Computed values

The point defect Sb(N) in wurtzite AlN (P6_3mc) (charge -1, spin 1/2, about Cs symmetry, nucleus: N with 4 Al at 1.84 to 1.90 Å, 3.22 Å from the atom with the most spin) was studied in DD-PBE0 on HSE06 geometries, where its ¹⁴N Fermi contact hyperfine constant equals 31.9 MHz, its ¹⁴N anisotropic hyperfine constant b (A∥ = a + 2b) equals 2.07 MHz, its quadrupolar coupling constant C_Q for nitrogen-14 equals -0.32 MHz and its ∫(ρ↑ − ρ↓) dV over the atom's Voronoi cell equals 0.059 electrons.